First-principles data

[CuF4(H2O)2]⁻ anion in water, triplet state, octahedral geometry
functional: ωB97M-V/SMD//B3LYP-D4 with no outer waters
orbital energy of the HOMO: -11.421 eV
lowest unoccupied MO energy (orbital may be spatially diffuse): -2.320 eV
ΔG_solv (implicit solvent): -395.2 kJ/mol
electric dipole moment with respect to the center of mass: 14.44 D